Simulation summary

Calculations on ZnTe₆O₁₃ (space group R-3, rhombohedral) (300 K) with r²SCAN yield a wavenumber below which modes carry 50% of the heat in a polycrystal with 100 nm grains of 35 cm⁻¹ and a wavenumber below which modes carry 90% of the heat in a polycrystal with 100 nm grains of 251 cm⁻¹.